Calculated properties

1. a single Ge adatom on bare CoSi2(111), ending in a Si-Co-Si trilayer: rev-vdW-DF2 (remark: not checked against measurements) E_ads (vs. isolated atom, negative = bound) -4.536 eV
2. HF* → F* + H* step on Al-terminated Al3Ti(110) carrying a preadsorbed fluorine density of 15.0 per nm², 1.4 nm² cell: harmonic transition-state theory on optB88-vdW//rev-vdW-DF2 (remark: the same calculation in rev-vdW-DF2 missed its lab check on clean surfaces' barriers; the surface itself rearranges; the layer rearranges into a higher form than its reference, and a lower one may exist; an adsorbed state may be short-lived; the layer has a lower arrangement that the search missed; the barrier may be too high, as the path starts above the reactants' lowest state; counts from the reactant's rearranged layer; the top may be too high, as its layer is in a higher form than the reactant's; may include a further rebuilding of the surface; a lower path, on which other bonds change too, may exist; the saddle is mainly another motion than the bond's breaking) log10 of the reverse rate constant in s⁻¹ at 300 °C, per site at unit coverages -16.1
3. ordered Hf0.5Zr0.5O2 (Pc), substitutional tantalum impurity at the hafnium site next to a substitutional yttrium impurity at the zirconium site, polar orthorhombic phase, Hf and Zr in alternate (001) planes, charge -1, spin 1/2, about C1 symmetry, nucleus: Ta with 7 O at 1.95 to 2.29 Å, part of the defect and with the most spin: HSE (remark: transition-metal guests' couplings missed their lab check; much of the isotropic part may be the PAW potential's error; the PAW potential made test molecules' isotropic parts too large; the orbital term is left out, and may be large; the isotropic part lacks core polarization; in a test radical the isotropic part was over 25% off the all-electron value) A_iso(¹⁸¹Ta) -458 MHz
4. Sb-doped ZnTe (F-43m, 5.6×10²⁰ cm⁻³, 3.12% of Te sites substituted), periodic array of neutral dopants, at the undoped r2SCAN+rVV10 lattice, no spin-orbit coupling: r²SCAN (remark: the same calculation in HSE06 missed its lab check) computed doping-induced band gap change between the host-like band edges -0.089 eV